Q: What does PBEsol on r2SCAN+rVV10 geometries give for a polar o-phase (Pca21) Hf0.5Zr0.5O2 (111) layer between two grounded Rh (111) contacts (6 cation planes thick, ordered alloy, fcc Rh strained to fit the film, abrupt single-domain model, polarization counted from cubic fluorite, with 1 O added for each outermost cation at its top interface, polarized toward the top interface) (remark: not checked against measurements)?
A: The shift of the top interface's electron barrier from the stoichiometric interface's is 0.69 eV.

Task: estimate the optB88-vdW//rev-vdW-DF2 result for the reaction HCOOH* → CHOH* + O* on Ir(111) precovered with 2.9 CH2CHCH2 per nm² (1.03 nm² cell) (remark: the same calculation in rev-vdW-DF2 missed its lab check on clean surfaces' barriers; any barrier to entering the layer is left out).
Answer: energy of the transition state relative to the gas-phase reactant 0.31 eV

Q: What does TASK on r2SCAN+rVV10 geometries give for a tetragonal P42/nmc ZrO2 (100) film sandwiched between Rh(110) electrodes under short-circuit conditions (d = 8 cation planes, strain-clamped to the polar phase, pseudocubic (pc) setting, in-plane 4-fold axis along the polar phase's long axis, fcc Rh coherently strained to it, sharp single-domain model) (remark: the same calculation in HSE06 missed its lab check)?
A: The electron barrier (mean of both interfaces) is 2.09 eV and the hole barrier (mean of both interfaces) is 3.23 eV.

Q: What does RPBE on r2SCAN geometries give for W on Ta's site in Ta4N5 [I4/m] (rich limits set by the pure elements or spontaneous vacancies, ignoring other compounds) (remark: not checked against measurements)?
A: The solution energy (Ta-rich, W from bulk W) is 2.09 eV and the solution energy (N-rich, W from bulk W) is 0.32 eV.

Task: estimate the r2SCAN+rVV10 result for antipolar orthorhombic ZrO2 (space group Pbca) in which lanthanum and scandium substitute for 3.12% and 3.12% of the cations, respectively, and 1.56% of the oxygen sites are left empty to compensate (stress-free, Zr30LaScO63 SQS supercell, one configuration).
Answer: effective coordination number of O 3.4 and mean bond length of O 2.147 Å

Q: What does r2SCAN on HSE06 geometries give for a Zr-for-La substitution complexed with interstitial O (Zr_La–O_i) in hexagonal La2O3 [#164] (charge 0, spin 1/2, about Cs symmetry, nucleus: O with 1 Zr at 2.02 Å, 1 O at 2.12 Å and 2 La at 2.47 Å, part of the defect, 2.12 Å from the atom with the most spin) (remark: this charge is never the stable one; in a test radical the isotropic part was over 25% off the all-electron value)?
A: The isotropic ¹⁷O hyperfine coupling a is -98.9 MHz and the axial ¹⁷O hyperfine coupling b (A∥ = a + 2b) is -70.7 MHz.

Q: What does PW6B95-D3(BJ)//ωB97X-D3(BJ) give for the product complex of the gas-phase abstraction Pt(acac)2 + O → Pt(CH3C(O)CHC(CH2)O)(acac) + OH (triplet; acac: acetylacetonate) (remark: not checked against measurements)?
A: The enthalpy at 298 K relative to the separated reactants is -120.1 kJ/mol.

Q: What does r2SCAN ΔSCF on r2SCAN+rVV10 geometries give for an N atom (bonded to 2 C and Hf, and to Ti of the surface; one of 2 alike) of intact adsorbed HfCp(NMe2)3 on bare C54-TiSi2(001) (coverage 0.64 per nm²) (remark: not checked against measurements; the thin slab distorts; the surface is metastable, as it has a lower form; partly dissociated, with a bond stretched by over 18%; at best metastable, as a reacted form is lower)?
A: The core-level N 1s binding-energy shift (relative to N bonded to 2 C and Hf in gaseous HfCp(NMe2)3, a mean over 3 such atoms, after adding the adsorbate-free surface's work function) is -0.54 eV, the initial-state part of the N 1s shift (relative to N bonded to 2 C and Hf in gaseous HfCp(NMe2)3, a mean over 3 such atoms, after adding the adsorbate-free surface's work function) is 1.42 eV and the final-state (screening) part of the N 1s shift (relative to N bonded to 2 C and Hf in gaseous HfCp(NMe2)3, a mean over 3 such atoms, after adding the adsorbate-free surface's work function) is -1.96 eV.